First-principles data

Compound; Symmetry; System; Functional; Remark; Surface formation energy [J m⁻²]
(101)-oriented tetragonal Ni4IrB3 surface; I4/mcm, no. 140; non-spin-polarized; r²SCAN; perhaps lowered by a distortion; 1.73
(01-13)-oriented trigonal Sc4Co7Ge surface; P-3m1, no. 164; -; r²SCAN; -; 1.90
(102)-oriented tetragonal Sr2NbO4 surface; I4/mmm, no. 139; -; r²SCAN+rVV10; -; 1.13
(10-2)-oriented monoclinic TlZnB5O10 surface; P2_1/c, no. 14; -; r²SCAN; -; 0.95